Relaxed structures from a DFT study of a regular Ga-O bond near the interface of HfO2 on GaN(0001)

They can include metastable forms and reference structures, such as a clean host or a free molecule. Learned potentials proposed many of the starting structures, and made any amorphous part.

A reaction's end (Ga75H6Hf36N75O73), relaxed in r2SCAN:
265
Lattice="11.4785 0 0 -0.4415 11.47 0 0.3635 -0.1144 23.3649" pbc="T T T"
N 6.721 0.418 0.075
N 8.954 2.602 0.074
N 5.782 3.374 0.075
N 2.569 3.974 0.105
N 10.983 4.725 0.14
N 4.899 6.377 0.105
N 1.837 7.026 0.125
N 10.253 7.874 0.093
N 1.001 10.251 0.106
N 0.571 1.583 0.176
N 7.003 8.636 0.201
N 4.17 9.346 0.209
N 8.015 5.636 0.264
N 9.331 10.924 0.321
N 3.673 0.974 0.367
Ga 4.375 4.567 0.713
Ga 0.559 8.428 0.698
Ga 8.818 9.076 0.718
Ga 8.486 0.845 0.775
Ga 10.738 2.91 0.811
Ga 7.551 3.786 0.775
Ga 1.265 5.263 0.791
Ga 9.84 6.108 0.82
Ga 5.843 10.077 0.839
Ga 2.803 10.591 0.763
Ga 5.397 1.624 0.868
Ga 2.248 2.198 0.888
Ga 6.632 6.859 0.936
Ga 3.56 7.604 0.876
Ga -0.335 11.382 0.983
N 8.469 0.759 2.744
N 7.577 3.813 2.748
N 4.444 4.572 2.713
N 0.514 8.389 2.702
N 8.883 9.131 2.719
N 5.381 1.538 2.8
N 2.269 2.255 2.825
N 10.679 3 2.782
N 1.358 5.316 2.755
N 9.779 6.099 2.775
N 6.665 6.853 2.842
N 3.578 7.617 2.807
N 5.827 9.972 2.794
N 2.73 10.662 2.756
N -0.374 11.41 2.879
Ga 6.713 0.27 3.424
Ga 3.61 0.975 3.402
Ga 8.903 2.531 3.403
Ga 5.796 3.333 3.388
Ga 2.696 4.057 3.397
Ga 11.086 4.799 3.407
Ga 8.021 5.587 3.424
Ga 4.888 6.331 3.422
Ga 1.798 7.102 3.395
Ga 10.225 7.892 3.38
Ga 7.132 8.662 3.409
Ga 4.058 9.413 3.4
Ga 0.983 10.135 3.422
Ga 9.309 10.908 3.406
Ga 0.505 1.744 3.458
N 5.8 3.307 5.343
N 6.699 0.234 5.366
N 3.601 0.984 5.354
N 0.496 1.755 5.398
N 8.897 2.521 5.368
N 2.702 4.062 5.358
N 11.09 4.813 5.372
N 8.012 5.591 5.376
N 4.909 6.351 5.371
N 1.811 7.106 5.362
N 10.215 7.88 5.354
N 7.131 8.644 5.367
N 4.045 9.399 5.359
N 0.952 10.152 5.377
N 9.323 10.919 5.361
Ga 8.46 0.729 6.007
Ga 5.37 1.507 5.966
Ga 2.275 2.265 5.976
Ga 10.657 3.037 6.027
Ga 7.57 3.802 5.986
Ga 4.472 4.569 5.987
Ga 1.373 5.327 6.008
Ga 9.779 6.1 6.011
Ga 6.677 6.867 6.007
Ga 3.579 7.624 5.998
Ga 0.492 8.376 6.017
Ga 8.89 9.145 6.024
Ga 5.807 9.916 5.999
Ga 2.72 10.669 5.995
Ga 11.091 11.429 5.994
N 11.529 -0.027 7.948
N 5.379 1.49 7.907
N 2.276 2.266 7.92
N 7.573 3.798 7.934
N 4.481 4.57 7.931
N 5.798 9.906 7.949
N 2.711 10.67 7.943
N 8.459 0.709 7.958
N 10.662 3.037 8.001
N 1.372 5.327 7.98
N 9.774 6.093 7.979
N 6.671 6.872 7.971
N 3.573 7.622 7.962
N 0.481 8.376 7.977
N 8.889 9.15 7.985
Ga 3.612 0.996 8.533
Ga 5.798 3.271 8.529
Ga 2.723 4.043 8.547
Ga 6.684 0.21 8.587
Ga 0.53 1.74 8.584
Ga 8.872 2.494 8.559
Ga 11.088 4.832 8.645
Ga 7.996 5.588 8.582
Ga 4.9 6.351 8.596
Ga 1.813 7.116 8.609
Ga 10.191 7.874 8.65
Ga 7.121 8.661 8.639
Ga 4.04 9.405 8.596
Ga 0.934 10.176 8.569
Ga 9.347 10.924 8.647
N 6.684 0.195 10.535
N 3.63 1.005 10.456
N 8.852 2.467 10.511
N 5.8 3.255 10.455
N 2.758 4.033 10.486
N 7.972 5.579 10.535
N 0.925 10.19 10.505
N 0.564 1.75 10.551
N 4.873 6.353 10.565
N 1.792 7.115 10.595
N 10.181 7.867 10.611
N 7.109 8.679 10.595
N 4.025 9.414 10.552
N 9.367 10.931 10.617
N 11.098 4.821 10.674
Ga 10.633 2.972 11.04
Ga 7.537 3.773 11.044
Ga 2.358 2.262 11.127
Ga 4.519 4.526 11.128
Ga 1.473 5.28 11.138
Ga 6.664 6.892 11.139
Ga 0.46 8.444 11.132
Ga 2.699 10.715 11.083
Ga 8.425 0.662 11.185
Ga 5.381 1.491 11.154
Ga 3.563 7.656 11.196
Ga 11.571 -0.023 11.268
Ga 9.697 6.104 11.298
Ga 5.761 9.94 11.285
Ga 8.873 9.152 11.356
O 10.424 2.418 12.817
O 7.506 3.655 12.919
O 2.152 5.321 12.948
H 8.867 9.219 12.906
O 2.518 11.021 12.867
O 5.331 1.309 12.956
O 2.48 2.401 13.021
O 4.822 4.23 12.952
O 6.427 6.9 12.984
O 0.63 8.628 13.005
O 0.358 0.067 13.133
O 8.218 0.556 13.109
O 9.271 6.19 13.08
O 3.408 7.894 13.082
O 5.625 9.918 13.151
H 11.348 4.085 13.291
H 0.586 4.287 13.325
Hf 8.742 2.411 13.923
Hf 1.576 7.08 13.91
Hf 0.665 1.955 13.983
Hf 6.472 5.108 14.075
Hf 3.898 0.847 14.164
Hf 5.157 8.046 14.185
Hf 1.22 10.219 14.334
Hf 3.4 4.365 14.374
O 4.73 6.044 14.62
O -0.006 6.046 14.725
Hf 6.864 11.054 14.675
O 9.04 4.08 15.021
Hf 9.454 6.18 15.021
O 6.852 8.975 14.977
O 1.836 0.819 15.134
O 1.517 3.407 15.249
O 3.06 10.481 15.187
O 10.466 1.85 15.382
O 5.547 0.408 15.539
O 3.983 2.544 15.472
O 2.445 5.923 15.451
O 1.489 8.293 15.501
O 7.743 1.675 15.559
O 7.462 6.292 15.571
O 6.036 4.091 15.752
O -0.148 10.153 15.811
O 8.572 10.723 15.875
O 4.308 8.403 16.107
O 9.707 7.939 16.241
Hf 0.721 4.968 16.353
Hf 10.736 0.187 16.678
Hf 5.998 2.232 16.702
Hf 7.869 8.857 16.663
Hf 9.391 3.143 16.904
O 9.993 5.259 16.866
Hf 4.188 10.418 16.853
Hf 3.003 7.161 17.007
Hf 2.517 2.248 17.059
O 6.252 10.204 17.095
Hf 0.009 8.599 17.195
O 4.677 5.874 17.304
O 2.435 4.378 17.405
Hf 6.7 5.468 17.418
O 0.727 6.609 17.544
O 0.857 1.203 17.562
O 7.551 3.467 17.566
O 11.408 3.607 17.62
O 3.556 0.539 17.709
O 6.919 7.516 17.899
O 2.066 8.927 17.872
O 9.815 1.439 18.049
O 4.437 2.857 18.107
O 10.652 10.213 18.209
O 6.116 0.935 18.349
O 8.207 9.597 18.664
Hf 3.854 4.767 18.808
O 8.429 5.807 18.821
O 4.445 9.832 18.833
Hf 10.403 5.631 18.87
O 3.102 6.755 19.069
O 10.409 7.666 19.128
Hf 6.385 10.587 19.147
Hf 11.534 2.263 19.201
O 2.156 2.688 19.324
O 5.892 4.867 19.254
Hf 4.314 1.179 19.623
O 10.071 3.724 19.636
Hf 7.932 7.604 19.709
Hf 2.868 8.954 19.72
Hf 9.65 10.497 19.957
O 11.397 0.584 20.339
O 8.358 0.183 20.427
O 6.448 8.935 20.43
O 2.355 10.747 20.351
O 5.706 0.071 20.732
O 5.543 2.526 20.694
O 1.383 5.126 20.69
O 1.351 7.907 20.829
O 3.917 4.726 20.961
O 9.041 8.767 21.011
O 10.079 5.905 21.074
O 4.004 7.941 21.133
Hf 6.164 4.428 21.168
O 6.91 6.476 21.175
O 11.178 9.877 21.242
O 11.688 2.878 21.29
O 7.934 3.427 21.27
Hf 10.843 7.849 21.3
O 2.964 1.501 21.353
Hf 2.153 3.36 21.429
Hf 2.637 6.457 21.412
Hf 7.084 1.345 21.493
Hf 1.449 -0.041 21.626
Hf 9.991 3.93 21.671
Hf 5.794 8.036 22.051
H 8.277 5.762 22.637
H 3.99 0.963 22.713
H 9.8 10.81 22.675

A reaction's end (Ga75H6Hf36N75O73), relaxed in r2SCAN:
265
Lattice="11.4785 0 0 -0.4415 11.47 0 0.3635 -0.1144 23.3649" pbc="T T T"
N 6.722 0.443 0.066
N 8.929 2.629 0.08
N 5.757 3.432 0.075
N 4.88 6.422 0.138
N 10.269 7.886 0.084
N 1.002 10.284 0.104
N 0.592 1.645 0.151
N 2.565 4.023 0.161
N 10.965 4.748 0.169
N 1.853 7.066 0.177
N 7.014 8.655 0.203
N 4.169 9.376 0.201
N 3.657 1.02 0.318
N 8.006 5.658 0.266
N 9.337 10.96 0.299
Ga 4.362 4.612 0.744
Ga 0.559 8.46 0.706
Ga 8.837 9.099 0.696
Ga 8.482 0.872 0.783
Ga 5.387 1.666 0.837
Ga 10.715 2.942 0.813
Ga 7.529 3.816 0.784
Ga 1.245 5.305 0.823
Ga 9.828 6.135 0.829
Ga 5.844 10.101 0.835
Ga 2.804 10.631 0.751
Ga 2.253 2.242 0.914
Ga 3.559 7.653 0.917
Ga 6.635 6.88 0.957
Ga -0.328 11.432 0.957
N 8.456 0.786 2.743
N 4.43 4.606 2.735
N 0.504 8.423 2.706
N 8.876 9.163 2.703
N 2.724 10.703 2.744
N 5.364 1.57 2.778
N 2.26 2.284 2.839
N 10.663 3.024 2.787
N 7.556 3.841 2.752
N 1.339 5.35 2.78
N 9.759 6.129 2.782
N 3.569 7.654 2.837
N 5.819 10.002 2.788
N 6.653 6.883 2.854
N -0.384 11.448 2.856
Ga 6.696 0.303 3.418
Ga 3.601 1.008 3.413
Ga 8.883 2.56 3.405
Ga 5.778 3.36 3.398
Ga 2.68 4.09 3.412
Ga 11.065 4.827 3.414
Ga 8.004 5.611 3.435
Ga 4.877 6.362 3.442
Ga 1.782 7.136 3.41
Ga 10.212 7.924 3.375
Ga 7.127 8.695 3.407
Ga 4.048 9.453 3.405
Ga 0.972 10.172 3.411
Ga 9.302 10.936 3.396
Ga 0.493 1.773 3.463
N 10.192 7.909 5.341
N 6.677 0.267 5.361
N 3.58 1.017 5.367
N 0.481 1.779 5.4
N 8.866 2.548 5.365
N 5.774 3.335 5.353
N 2.68 4.089 5.366
N 11.064 4.839 5.375
N 7.983 5.611 5.383
N 4.889 6.372 5.382
N 1.791 7.135 5.373
N 7.113 8.672 5.366
N 4.027 9.433 5.358
N 0.934 10.182 5.365
N 9.306 10.945 5.352
Ga 11.514 -0.017 5.991
Ga 8.441 0.754 6.003
Ga 5.351 1.54 5.98
Ga 2.253 2.302 6
Ga 10.63 3.056 6.014
Ga 7.541 3.824 6.005
Ga 4.441 4.594 6.007
Ga 1.35 5.349 6.015
Ga 9.75 6.132 6.001
Ga 6.653 6.893 6.014
Ga 3.566 7.654 5.995
Ga 0.465 8.407 6.01
Ga 8.876 9.17 6.023
Ga 5.788 9.947 5.993
Ga 2.697 10.697 5.995
N 11.506 -0.012 7.941
N 5.353 1.526 7.921
N 3.564 7.648 7.949
N 5.776 9.938 7.94
N 2.682 10.69 7.941
N 8.439 0.728 7.954
N 2.245 2.31 7.953
N 10.625 3.045 7.971
N 7.534 3.812 7.961
N 4.432 4.591 7.95
N 1.334 5.348 7.982
N 9.727 6.128 7.957
N 6.636 6.894 7.975
N 0.442 8.401 7.964
N 8.873 9.166 7.984
Ga 3.581 1.018 8.525
Ga 6.662 0.24 8.578
Ga 0.486 1.757 8.578
Ga 8.853 2.51 8.567
Ga 5.744 3.312 8.573
Ga 2.684 4.093 8.623
Ga 11.023 4.846 8.594
Ga 7.964 5.612 8.584
Ga 4.867 6.36 8.615
Ga 1.794 7.152 8.566
Ga 7.099 8.688 8.62
Ga 4.021 9.429 8.588
Ga 0.905 10.189 8.571
Ga 9.325 10.939 8.643
Ga 10.167 7.884 8.669
N 3.592 1.024 10.441
N 6.664 0.234 10.522
N 0.501 1.746 10.541
N 8.844 2.474 10.53
N 5.719 3.311 10.507
N 7.916 5.598 10.534
N 1.794 7.171 10.508
N 4.015 9.44 10.549
N 0.898 10.188 10.508
N 2.675 4.123 10.604
N 10.962 4.833 10.559
N 4.842 6.357 10.58
N 7.092 8.713 10.567
N 9.344 10.934 10.613
N 10.158 7.858 10.653
Ga 7.496 3.775 11.025
Ga 5.344 1.522 11.126
Ga 2.295 2.28 11.079
Ga 10.623 3.014 11.053
Ga 1.277 5.396 11.086
Ga 6.619 6.932 11.102
Ga 2.671 10.73 11.063
Ga 8.407 0.678 11.17
Ga 3.547 7.67 11.151
Ga 0.46 8.43 11.159
Ga 11.55 -0.037 11.271
Ga 9.62 6.094 11.334
Ga 5.755 9.975 11.258
Ga 4.476 4.585 11.359
Ga 8.847 9.164 11.351
H 0.639 5.917 12.488
O 5.337 1.349 12.921
O 2.386 2.27 12.936
O 10.629 2.755 12.92
O 7.638 3.647 12.871
O 6.452 7.016 12.944
H 8.825 9.236 12.906
O 2.547 10.95 12.864
O 0.731 8.519 13.018
O 8.322 0.61 13.109
H 2.359 4.092 13.14
O 5.122 4.404 13.146
O 3.446 7.74 13.06
O 5.684 9.993 13.127
O 0.34 -0.042 13.154
O 9.047 6.099 13.151
O 2.686 4.993 13.335
Hf 8.86 2.452 13.913
Hf 1.674 6.863 13.863
Hf 0.712 1.829 13.972
Hf 6.851 5.265 13.987
Hf 3.98 0.757 14.133
Hf 5.16 8.156 14.174
Hf 1.301 10.071 14.342
O 0.062 5.845 14.68
Hf 6.99 11.044 14.667
O 5.133 6.267 14.825
Hf 4.072 4.583 15.019
O 6.877 8.98 14.963
O 8.874 4.122 15.052
Hf 9.587 6.194 15.077
O 3.21 10.327 15.113
O 2.012 0.74 15.155
O 1.398 3.202 15.27
O 10.438 1.795 15.383
O 5.649 0.321 15.52
O 4.159 2.442 15.5
O 2.543 5.937 15.526
O 1.471 8.192 15.469
O 7.793 1.682 15.565
O 6.083 4.126 15.681
O 7.623 6.416 15.725
O -0.035 10.18 15.845
O 8.614 10.642 15.901
O 9.791 7.933 16.238
O 4.338 8.353 16.201
Hf 0.804 4.819 16.307
Hf 10.712 0.134 16.698
Hf 6.059 2.153 16.696
Hf 7.826 8.656 16.671
O 10.037 5.211 16.817
Hf 4.287 10.351 16.846
Hf 2.54 2.03 16.889
Hf 9.369 3.107 16.905
Hf 2.99 7.147 17.077
O 6.332 10.09 17.128
O 2.556 4.115 17.182
O 4.557 5.598 17.182
Hf 0.066 8.559 17.202
Hf 6.654 5.438 17.428
O 0.784 6.498 17.51
O 0.88 1.198 17.618
O 7.518 3.444 17.576
O 11.375 3.603 17.638
O 3.558 0.375 17.702
O 2.063 8.868 17.924
O 9.813 1.434 18.043
O 6.785 7.453 17.999
O 4.38 2.664 18.18
O 10.683 10.184 18.2
O 6.162 0.83 18.295
O 8.459 5.822 18.712
O 8.274 9.442 18.661
Hf 3.73 4.552 18.834
Hf 10.444 5.608 18.799
O 4.493 9.805 18.854
O 3.112 6.599 19.076
O 10.603 7.631 19.104
Hf 6.472 10.478 19.149
Hf 11.543 2.308 19.226
O 5.796 4.803 19.235
O 1.973 3.195 19.447
Hf 4.385 0.992 19.62
O 10.05 3.75 19.629
Hf 7.945 7.51 19.777
Hf 2.91 8.916 19.756
Hf 9.716 10.421 19.947
O 11.458 0.552 20.305
O 8.428 0.114 20.397
O 2.483 10.723 20.408
O 6.517 8.891 20.474
O 5.807 -0.02 20.726
O 5.566 2.414 20.708
O 1.459 7.919 20.876
O 3.862 4.656 20.998
O 9.95 5.942 21.015
O 9.122 8.689 20.994
O 1.235 5.249 21.071
O 4.068 7.911 21.103
O 2.88 1.548 21.167
O 7.915 3.39 21.247
Hf 6.105 4.341 21.157
O 6.874 6.399 21.189
O 11.249 9.825 21.206
O 11.557 2.844 21.322
Hf 10.935 7.772 21.28
Hf 7.158 1.29 21.465
Hf 2.011 3.383 21.537
Hf 2.711 6.425 21.508
Hf 1.482 -0.058 21.592
Hf 9.931 3.969 21.663
Hf 5.805 8.016 22.088
H 8.242 5.785 22.642
H 3.976 1.021 22.668
H 9.785 10.87 22.651

A reaction's end (Ga75H6Hf36N75O73), relaxed in r2SCAN:
265
Lattice="11.4785 0 0 -0.4415 11.47 0 0.3635 -0.1144 23.3649" pbc="T T T"
N 6.726 0.44 0.064
N 0.589 1.639 0.142
N 8.929 2.625 0.067
N 5.763 3.428 0.069
N 2.565 4.023 0.144
N 4.883 6.417 0.134
N 10.273 7.884 0.077
N 1.002 10.28 0.104
N 10.966 4.748 0.158
N 1.853 7.062 0.191
N 7.019 8.651 0.201
N 4.172 9.371 0.194
N 3.658 1.016 0.31
N 8.011 5.656 0.261
N 9.338 10.955 0.298
Ga 4.364 4.607 0.738
Ga 0.557 8.46 0.71
Ga 8.842 9.095 0.696
Ga 2.805 10.626 0.745
Ga 8.486 0.869 0.781
Ga 5.389 1.661 0.83
Ga 10.715 2.94 0.8
Ga 7.535 3.813 0.779
Ga 1.244 5.296 0.825
Ga 9.832 6.134 0.826
Ga 5.848 10.099 0.831
Ga 2.25 2.24 0.9
Ga 3.565 7.649 0.92
Ga 6.641 6.876 0.955
Ga -0.327 11.429 0.954
N 8.46 0.783 2.741
N 7.563 3.837 2.748
N 4.433 4.601 2.728
N 0.505 8.418 2.708
N 8.88 9.158 2.703
N 2.727 10.695 2.737
N 5.368 1.563 2.769
N 2.262 2.279 2.828
N 10.665 3.022 2.777
N 1.341 5.343 2.779
N 9.763 6.124 2.779
N 3.572 7.649 2.836
N 5.822 9.996 2.784
N 6.658 6.878 2.852
N -0.381 11.445 2.853
Ga 6.699 0.298 3.413
Ga 3.605 1.002 3.402
Ga 8.89 2.556 3.406
Ga 5.783 3.353 3.388
Ga 2.683 4.084 3.408
Ga 11.067 4.821 3.414
Ga 8.009 5.606 3.436
Ga 4.881 6.357 3.437
Ga 1.785 7.13 3.409
Ga 10.214 7.917 3.379
Ga 7.13 8.69 3.406
Ga 4.051 9.449 3.403
Ga 0.974 10.169 3.409
Ga 9.305 10.932 3.395
Ga 0.492 1.771 3.456
N 5.781 3.326 5.339
N 10.194 7.899 5.346
N 9.309 10.939 5.349
N 6.681 0.261 5.356
N 3.587 1.007 5.353
N 0.478 1.777 5.394
N 8.876 2.545 5.369
N 2.684 4.081 5.362
N 11.069 4.833 5.376
N 7.99 5.607 5.386
N 4.894 6.368 5.375
N 1.793 7.127 5.371
N 7.117 8.665 5.364
N 4.031 9.425 5.354
N 0.935 10.178 5.362
Ga 11.517 -0.02 5.99
Ga 8.445 0.749 6
Ga 5.356 1.534 5.974
Ga 2.257 2.285 5.982
Ga 10.637 3.056 6.029
Ga 7.543 3.818 6.001
Ga 4.453 4.587 5.991
Ga 1.354 5.343 6.018
Ga 9.759 6.122 6.013
Ga 6.656 6.888 6.015
Ga 3.568 7.645 5.994
Ga 0.468 8.402 6.008
Ga 8.877 9.165 6.022
Ga 5.791 9.942 5.99
Ga 2.702 10.689 5.989
N 11.507 -0.013 7.94
N 8.443 0.724 7.95
N 5.359 1.52 7.915
N 2.252 2.278 7.924
N 4.451 4.584 7.926
N 3.562 7.636 7.948
N 5.777 9.931 7.935
N 2.687 10.675 7.932
N 10.635 3.053 7.998
N 7.532 3.807 7.954
N 1.347 5.336 7.988
N 9.742 6.112 7.976
N 6.638 6.886 7.977
N 0.441 8.397 7.961
N 8.873 9.164 7.982
Ga 3.591 0.999 8.52
Ga 6.666 0.233 8.577
Ga 0.501 1.753 8.584
Ga 8.848 2.509 8.561
Ga 5.746 3.304 8.578
Ga 2.71 4.053 8.571
Ga 11.05 4.85 8.643
Ga 7.967 5.603 8.579
Ga 4.862 6.348 8.615
Ga 1.791 7.148 8.572
Ga 7.098 8.683 8.619
Ga 4.024 9.415 8.587
Ga 0.908 10.187 8.565
Ga 9.328 10.938 8.645
Ga 10.165 7.882 8.664
N 3.612 0.986 10.433
N 6.671 0.22 10.518
N 0.52 1.75 10.549
N 8.827 2.481 10.514
N 5.718 3.303 10.518
N 2.734 4.032 10.506
N 7.923 5.589 10.529
N 1.77 7.163 10.515
N 4.018 9.416 10.541
N 0.897 10.191 10.5
N 4.825 6.338 10.583
N 10.145 7.859 10.646
N 7.088 8.703 10.565
N 9.346 10.937 10.617
N 11.029 4.845 10.668
Ga 10.609 2.992 11.046
Ga 7.487 3.775 11.028
Ga 5.353 1.505 11.13
Ga 2.333 2.248 11.088
Ga 1.416 5.325 11.06
Ga 6.609 6.919 11.081
Ga 0.443 8.44 11.134
Ga 2.677 10.705 11.063
Ga 8.408 0.678 11.178
Ga 3.532 7.655 11.174
Ga 11.552 -0.03 11.278
Ga 9.618 6.1 11.335
Ga 5.75 9.964 11.26
Ga 4.437 4.556 11.352
Ga 8.839 9.164 11.35
O 10.447 2.486 12.847
O 2.089 5.457 12.757
O 5.364 1.327 12.931
O 2.49 2.119 12.943
O 7.506 3.646 12.891
O 6.426 6.993 12.922
H 8.824 9.227 12.905
O 2.576 10.893 12.868
O 0.656 8.572 13.01
O 8.257 0.584 13.109
H 0.3 3.891 13.135
O 9.015 6.102 13.137
O 3.456 7.88 13.078
O 5.698 9.978 13.131
O 0.365 -0.008 13.15
H 1.03 4.094 13.165
O 4.848 4.442 13.208
Hf 1.665 7.01 13.848
Hf 0.728 1.907 13.916
Hf 8.757 2.436 13.921
Hf 6.809 5.294 14.001
Hf 3.933 0.799 14.092
Hf 5.167 8.152 14.179
Hf 1.265 10.149 14.351
O 0.048 5.923 14.622
Hf 6.953 11.03 14.666
O 5.151 6.27 14.843
O 8.885 4.135 15.019
O 6.891 8.967 14.967
Hf 4.091 4.546 15.149
Hf 9.574 6.216 15.055
O 1.921 0.771 15.155
O 3.139 10.426 15.169
O 1.472 3.22 15.27
O 10.432 1.852 15.39
O 2.564 5.933 15.394
O 5.642 0.322 15.531
O 4.155 2.419 15.541
O 1.482 8.262 15.531
O 7.779 1.675 15.587
O 6.072 4.114 15.695
O 7.615 6.39 15.708
O -0.096 10.183 15.832
O 8.598 10.66 15.913
Hf 0.799 4.849 16.238
O 9.779 7.936 16.249
O 4.307 8.385 16.171
Hf 10.703 0.171 16.669
Hf 6.057 2.134 16.721
Hf 7.834 8.69 16.683
O 10.066 5.226 16.781
Hf 4.26 10.375 16.848
Hf 2.524 2.057 16.915
Hf 9.389 3.132 16.885
Hf 2.954 7.159 17.03
O 2.583 4.173 17.139
O 6.315 10.092 17.134
O 4.565 5.61 17.154
Hf 0.067 8.592 17.194
Hf 6.675 5.443 17.433
O 0.821 6.504 17.453
O 0.872 1.203 17.623
O 7.533 3.462 17.567
O 11.411 3.637 17.619
O 3.549 0.403 17.732
O 2.065 8.879 17.937
O 9.818 1.467 18.04
O 6.794 7.457 17.994
O 4.387 2.693 18.187
O 10.674 10.212 18.193
O 6.167 0.841 18.313
O 8.491 5.843 18.686
O 8.271 9.452 18.666
Hf 3.732 4.585 18.826
Hf 10.476 5.618 18.775
O 4.49 9.829 18.862
O 3.121 6.628 19.028
O 10.674 7.632 19.092
Hf 11.537 2.316 19.209
O 5.798 4.83 19.232
Hf 6.468 10.483 19.153
O 1.988 3.196 19.406
Hf 4.382 0.999 19.632
O 10.06 3.769 19.608
Hf 7.942 7.51 19.777
Hf 2.924 8.905 19.752
Hf 9.722 10.437 19.939
O 11.463 0.566 20.305
O 8.431 0.125 20.396
O 2.495 10.713 20.426
O 6.518 8.893 20.477
O 5.81 -0.01 20.737
O 5.574 2.425 20.707
O 1.48 7.93 20.903
O 3.864 4.667 20.986
O 1.249 5.262 21.037
O 9.959 5.952 20.998
O 9.135 8.685 20.97
O 4.085 7.877 21.088
O 2.883 1.556 21.154
O 7.923 3.406 21.237
Hf 6.109 4.346 21.154
O 6.886 6.401 21.189
O 11.25 9.833 21.2
O 11.569 2.864 21.303
Hf 10.948 7.777 21.268
Hf 7.165 1.297 21.467
Hf 2.025 3.394 21.506
Hf 2.713 6.432 21.538
Hf 1.485 -0.06 21.589
Hf 9.938 3.983 21.646
Hf 5.81 8.015 22.089
H 8.245 5.783 22.638
H 9.788 10.864 22.649
H 3.981 1.014 22.659
